mTASK gives Mg2SbAs3 in Cmc21 a conduction-band effective mass of 0.48 m_0. PBEsol+D3(BJ) predicts that C4O2Se4 in P21/c (+0.75% biaxial strain in the (010) plane) has a conduction-band effective mass of 3.54 m_0. LDA+U gives C5FeO5 in C2/c (at 0.5 GPa) a conduction-band effective mass of 3.67 m_0. r2SCAN+D3(BJ)-ATM predicts that C6H6O4 in P21 has a conduction-band effective mass of 2.51 m_0. DFT-r2SCAN gives MgPtO3 in P6322 (remark: doubtful) a conduction-band effective mass of 1.31 m_0. DFT-r2SCAN gives NaAgCrO4 in I-4 a conduction-band effective mass of 1.35 m_0. rVV10 predicts that C10H16N4O4 in P21/c (at 1 GPa) (remark: doubtful) has a conduction-band effective mass of 7.53 m_0. DFT-r2SCAN gives SrAg2GeS3Se in P21 a conduction-band effective mass of 0.25 m_0. r2SCAN+D3(BJ) gives C16H6S6 in C2/c (at 0.5 GPa) a conduction-band effective mass of 2.74 m_0. EV93 predicts that C3H2F6O4S2 in P21 (remark: doubtful) has a conduction-band effective mass of 3.62 m_0. mBEEF gives Sn3Si3N8 in C2 a conduction-band effective mass of 0.26 m_0. DFT-r2SCAN gives C7H5P in Pc (+1% uniaxial strain along [010], other dimensions held) (remark: doubtful: the cell may not be fully relaxed) a conduction-band effective mass of 2.34 m_0.